Calculations on Ruddlesden-Popper Sr4Zr3O10 ((001) film at 0% biaxial strain, space group P21/c, the ideal Ruddlesden-Popper cell's axes a ≤ b) with PBEsol on r2SCAN+rVV10 geometries (remark: not checked against measurements; the Ruddlesden-Popper cell can't hold tilts that may lower it) yield an average a-axis dynamical effective charge of strontium of 2.43 e, a ⟨Z*_bb⟩ of Sr of 2.43 e, an average Born effective charge of Sr along the c axis of 2.58 e, an average a-axis dynamical effective charge of zirconium of 5.88 e, a ⟨Z*_bb⟩ of Zr of 5.88 e and an average Born effective charge of Zr along the c axis of 5.51 e.